- mono-F-terminated Si(111), one F per top-layer Si, etch step (*Si)3SiF + H(g) → (*Si)2SiHF + *Si• (H• breaking the Si-Si back bond), 1.15 nm^2 surface supercell: transition-state theory on HSE06-D3(BJ)//r²SCAN+rVV10 (remark: this method missed its lab check on barriers; semilocal DFT tends to lower or remove radicals' barriers; the saddle may be that of another motion) base-10 logarithm of the forward rate per unoccupied site in s⁻¹, from the gas at 1 Torr, 25 °C 4.5, base-10 logarithm of the forward rate per unoccupied site in s⁻¹, from the gas at 1 Torr, 250 °C 4.8, base-10 logarithm of the forward rate per unoccupied site in s⁻¹, from the gas at 1 Torr, 600 °C 5.0